Simulation summary

Al2GeS (I-42d) was studied in AFQMC on cohesion (with the RPA's size correction), where its E_coh (AFQMC) equals 4.08 eV per atom and its correlation fraction of the cohesive energy (E_coh^corr/E_coh) equals 38 %.

Within DFT (r2SCAN), SnCd2SiP4 (I-4) is found to have a λ (r2SCAN, 0.05 holes/atom) of 0.34, an ω_log (r2SCAN, 0.05 holes/atom) of 18.4 meV, a r2SCAN superconducting transition temperature from anisotropic theory with 0.05 holes per atom of 0.3 K and a SC transition temperature (r2SCAN, hole-doped, 0.05 h⁺/atom) of 0.2 K.

Pb2Te3 (C2/c) (temperature: 600, carriers: holes, doping: 19) was studied in strained cells' stresses (r2SCAN+rVV10), where its input longitudinal modulus for the AMSET calculation equals 49 GPa.

CeFe2GeC (Cmcm) was studied in DFT (r2SCAN), where its D_calc equals 7.52 g/cm^3, its energy relative to the most stable decomposition products equals 12 meV per atom, its cohesive energy (E_coh) equals 5.29 eV per atom and its D(E_F) equals 0.18 per eV per atom.

Al2Zn3S6 (R3) was studied in DFT (r2SCAN), where its κ_ph,a (300 K, r2SCAN BTE) equals 11.55 W/(m·K), its lattice thermal conductivity along the b axis at 300 K (BTE, r2SCAN) equals 11.55 W/(m·K), its r2SCAN BTE lattice thermal conductivity along c at 300 K equals 10.70 W/(m·K), its phonon mean free path at which the normalized cumulative κ_L reaches 0.5 (BTE with r2SCAN, T = 300 K) equals 232.7 nm, its average lattice thermal conductivity κ_L at 300 K without isotope scattering (Boltzmann transport equation, r2SCAN) equals 11.51 W/(m·K) and its fractional four-phonon contribution to the inverse lifetime of heat-carrying phonons at 300 K from Boltzmann transport theory at the r2SCAN level equals 8.4 %.

Tc2N (P63/mmc) (gap: HSE06, wavelength: 365, period: 100, width: 30, height: 150) was studied in PBEsol, with independent particles, where its optical constant n of the film at a wavelength of 365 nm equals 3.69 and its film k at 365 nm equals 3.78.

Within DFT (r2SCAN), the OsGe(1 1 1) surface (P213) (remark: may be polar) is found to have a specific surface energy of 1.9 J m⁻².

Within DFT (r2SCAN), Ga7AgBa2 (P-4m2) is found to have a D_calc of 6.41 g/cm^3, an energy relative to the most stable decomposition products of 8 meV per atom, a cohesive energy (E_coh) of 3.14 eV per atom and a D(E_F) of 0.32 per eV per atom.

the Ga16Pd3Y4(1 0 1) surface (P4/mmm) was studied in DFT (PBEsol), where its WF equals 4.2 eV.

Y2TeSe2 (Immm) (temperature: 600, carriers: holes, doping: 19) was studied in DFT (r2SCAN), where its AMSET p-type PF_best/PF_worst at 600 K and the optimal doping for the best axis equals 4.8, its peak p-type ZT at 600 K with an assumed lattice thermal conductivity equals 0.27, its hole deformation potential Ξ_h equals 2.1 eV, its ion-clamped dielectric constant passed to AMSET equals 6.7, its low-frequency dielectric constant used as input to AMSET equals 14.4 and its effective POP energy equals 26 meV.

WC-type niobium nitride was studied in r2SCAN with spin-orbit coupling, where its r2SCAN Weyl node separation Δk for the nodes nearest E_F equals 0.00 Å⁻¹.

CuNH3Cl (I213) was studied in hybrid DFT (HSE06), where its theoretical electronic band gap equals 3.7 eV.

La3Si4 (Immm) was studied in DFT (r2SCAN), where its average volume per atom equals 24 Å³ per atom.

Ba4In2N (I41/amd) was studied in DFT (r2SCAN), where its current spin polarization P (majority minus minority) equals -51 %, its lowest Drude plasma frequency in any crystal direction equals 0.71 eV, its largest principal plasma frequency equals 1.89 eV, its ρ × λ equals 51.8 10⁻¹⁶ Ω m², its resistivity–mean free path product along the most favorable axis equals 37.3 10⁻¹⁶ Ω m² and its ρ_0λ along the worst transport axis equals 231.1 10⁻¹⁶ Ω m².

Ruddlesden-Popper ZrBa2S4 was studied in an optimally tuned hybrid (PBE-based, with a spin-orbit correction), where its offset of the lowest direct gap above the band gap, calculated with the optimally tuned hybrid equals 0.13 eV.

Pb6WO12B2 (Cmcm) was studied in r2SCAN+rVV10 with the gap of HSE06, with independent particles, where its film k at 365 nm equals 0.00 and its optical constant n of the film at a wavelength of 365 nm equals 2.43.